First-principles data

O-vacancy–2H complex near the Al2O3/In0.5Ga0.5As(001) interface, In0.5Ga0.5As cation-terminated, 0.1 Å into the In0.5Ga0.5As from interface 1, the upper cation-terminated (001) face of In0.5Ga0.5As against Al2O3; HISS (remark: one site in one model; one charge is only metastable; the same calculation in HSE06 missed its lab check); thermodynamic charge-state transition energy (+2/+1) from the valence band top of In0.5Ga0.5As 1.16 eV
interstitial H near the interface of pseudomorphic In0.5Ga0.5As on InP(001), 3.1 Å into the In0.5Ga0.5As from interface 1, bonded to 1 As at charge +1, bonded to 1 Ga at charge -1; HISS (remark: one site in one model; one charge is only metastable; its depth differs with its charge; the same calculation in HSE06 missed its lab check); thermodynamic charge-state transition energy (+1/-1) from the valence band top of In0.5Ga0.5As 0.98 eV